C11H18N4O2S2 in P-1 | r2SCAN+rVV10 | energy above hull (E_hull): 284 meV atom⁻¹ | cohesive energy: 4.36 eV/atom | crystallographic density Dx: 1.55 g/cc
hexagonal Cs3Er2I9 in P63/mmc | r2SCAN+rVV10 (remark: 4f levels left out) | energy above hull (E_hull): 0.0 meV atom⁻¹ | crystallographic density Dx: 4.96 g/cc | formation energy with SOC: -1.703 eV/atom